Simulation summary

- I4/mmm In(101) on P-6m2 NbN(10-10), fit 2: r2SCAN+rVV10 work of separation 1.28 J/m², shortest distance across 2.32 Å, contact potential -1.59 eV
- Si (110) [Fd-3m] grown on GdGaO3 (001) [Pnma]: r2SCAN+rVV10 work of separation 2.12 J/m², shortest distance across 1.65 Å, interface dipole 0.612 eV